First-principles data

At the rSCAN level, the 4H-copper(10-10) surface (6.7 Å film) (remark: doubtful: it includes the strain energy of another functional's geometry) shows a surface energy of 1.59 J/m². In experiments on Cu (fcc, Fm-3m), the mean surface energy is 1.7 J/m².

According to DFT-PBEsol, the monoclinic In2GaAl2P5(010) surface in Cm, no. 8 (6.0 Å film) (remark: doubtful: it includes the strain energy of another functional's geometry) has a surface energy of 0.89 J/m².

At the PET-OMAD-S (machine-learned potential) level, the orthorhombic PdSn(001) surface (6.3 Å film) shows a surface energy of 0.96 J/m².

According to DFT-PBE, the trigonal titania(10-11) surface in P3121, no. 152 (3.9 Å film) (remark: doubtful: it includes the strain energy of another functional's geometry) has a surface energy of 0.50 J/m². Experimentally, TiO2 (rutile, P42/mnm) has a mean surface energy of 2.2 J/m² (calorimetry).